DFT results

Q: What does GAM give for the point defect Hg$_\text{Cu}$ (next to 4 As and 6 Cu) in CaCu$_4$As$_2$ [R$\bar{3}$m, #166] (1-in-16 replacement)?
A: The average DOS within approximately ±0.4 eV of the Fermi level is 0.200 states/eV per atom.

Q: What does r²SCAN+D3(BJ) give for the point defect P$_\text{Se}$ (site 2 of 6) in HfPt$_3$Se$_6$Te$_2$ [P3m1, #156] (1-in-18 replacement)?
A: The average DOS within approximately ±0.4 eV of the Fermi level is 0.273 states/eV per atom.

Q: What does DFT-HSE06 give for Nb$_2$TiSnS$_4$Se$_4$ [C2/m, #12]?
A: The average DOS within approximately ±0.4 eV of the Fermi level is 0.294 states/eV per atom.

Task: estimate the DFT-r2SCAN result for PtSi$_2$ [Fm$\bar{3}$m, #225].
Answer: average DOS within approximately ±0.4 eV of the Fermi level 0.274 states/eV per atom

Q: What does r²SCAN+SOC give for the point defect V$_\text{Pd}^{0}$ (site 2 of 4) in Mg$_2$HfPd$_9$ [P4/mmm, #123] (48-atom supercell)?
A: The average DOS within approximately ±0.4 eV of the Fermi level is 0.713 states/eV per atom.

Q: What does DFT-HSE06 give for Ba$_2$MgCu$_2$ [P4/mbm, #127]?
A: The average DOS within approximately ±0.4 eV of the Fermi level is 0.608 states/eV per atom.

Q: What does optB88-vdW give for the point defect V$_\text{Sc}^{0}$ (site 3 of 3) in Sc$_3$HfSn$_2$C$_2$ [P3m1, #156] (32-atom supercell)?
A: The average DOS within approximately ±0.4 eV of the Fermi level is 0.374 states/eV per atom.

Q: What does DFT-HSE06 give for the point defect N$_\text{i}^{0}$ in SrPd$_{12}$ [Immm, #71] (26-atom supercell)?
A: The average DOS within approximately ±0.4 eV of the Fermi level is 0.841 states/eV per atom.

Q: What does DFT-HSE06 give for the point defect Rh$_\text{In}^{0}$ in SrRhZnIn [R3m, #160] (32-atom supercell) (remark: doubtful: the average over energy may be far from the value at the Fermi level itself, and can even change the other way)?
A: The average DOS within approximately ±0.4 eV of the Fermi level is 0.464 states/eV per atom.

Task: estimate the DFT-PBEsol result for the point defect Sb$_\text{i}^{0}$ in SrPdSb [P6$_3$/mmc, #194] (24-atom supercell) (remark: doubtful).
Answer: average DOS within approximately ±0.4 eV of the Fermi level 0.383 states/eV per atom

Q: What does DFT-r2SCAN give for a neutral Bi vacancy in CaLa2CBi [P4/mmm] (30-atom cell)?
A: The average DOS within approximately ±0.4 eV of the Fermi level is 0.599 states/eV per atom.

Task: estimate the DFT-r2SCAN result for the point defect V$_\text{Ag}^{0}$ in Ni$_2$AgTe$_3$ [P$\bar{3}$m1, #164] (36-atom supercell).
Answer: average DOS within approximately ±0.4 eV of the Fermi level 0.344 states/eV per atom

Task: estimate the GAM result for the point defect Ag$_\text{Cu}$ (site 1 of 2) in Sr$_2$Cu$_3$O$_5$ [Cmmm, #65] (1-in-12 replacement).
Answer: average DOS within approximately ±0.4 eV of the Fermi level 0.280 states/eV per atom

Q: What does DFT-r2SCAN give for the point defect V$_\text{Nb}^{0}$ (10-fold site) in Nb$_4$Sn$_3$ [I4/mmm, #139] (35-atom supercell)?
A: The average DOS within approximately ±0.4 eV of the Fermi level is 0.547 states/eV per atom.

Q: What does DFT-PBEsol give for the point defect Sb$_\text{Se}$ (site 5 of 6) in a sheet of ordered PtS$_{0.5}$Se$_{1.5}$ (dopant: Sb, 8.33%)?
A: The average DOS within approximately ±0.4 eV of the Fermi level is 0.427 states/eV per atom.

Q: What does r²SCAN+SOC give for the point defect Ti$_\text{Ta}$ (6-fold site) in Ta$_3$ZnC$_2$ [P6$_3$/mmc, #194] (1-in-24 replacement)?
A: The average DOS within approximately ±0.4 eV of the Fermi level is 0.366 states/eV per atom.

Q: What does DFT-r2SCAN give for the point defect Br$_\text{Se}$ (8-fold site) in Pd$_3$Se$_2$ [Cmcm, #63] (1-in-12 replacement)?
A: The average DOS within approximately ±0.4 eV of the Fermi level is 0.566 states/eV per atom.

Q: What does DFT-r2SCAN give for a neutral Ag vacancy in Ca3Ag2Zn [Cmmm] (24-atom cell)?
A: The average DOS within approximately ±0.4 eV of the Fermi level is 0.694 states/eV per atom.

Q: What does AM05 give for CrTi$_2$ZrN$_4$ [P4/mmm, #123]?
A: The average DOS within approximately ±0.4 eV of the Fermi level is 0.446 states/eV per atom, the degree of spin polarisation around E$_F$ is 6.05 % and the largest local magnetic moment (spin contribution) is 2.546 μ_B.

Task: estimate the LAK result for the point defect V$_\text{Ti}^{0}$ in MgTi$_2$C [P6$_3$/mmc, #194] (32-atom supercell).
Answer: average DOS within approximately ±0.4 eV of the Fermi level 0.670 states/eV per atom

Q: What does HISS give for RuNiGaAl [Pmmm, #47]?
A: The average DOS within approximately ±0.4 eV of the Fermi level is 0.155 states/eV per atom.

Task: estimate the DFT-HSE06 result for the point defect Se$_\text{S}$ in rock-salt ScS (dopant: Se, 6.25%).
Answer: average DOS within approximately ±0.4 eV of the Fermi level 0.444 states/eV per atom

Q: What does DFT-HSE06 give for HfUN$_2$ [P4/mmm, #123]?
A: The average DOS within approximately ±0.4 eV of the Fermi level is 0.536 states/eV per atom and the formation energy referenced to the Fm$\bar{3}$m phases of UN and HfN is 62.36 meV/atom.

Q: What does WC give for the point defect Ag$_\text{Bi}$ (site 1 of 2) in monoclinic BaBiO$_3$ [C2/m, #12] (1-in-6 replacement)?
A: The average DOS within approximately ±0.4 eV of the Fermi level is 0.117 states/eV per atom.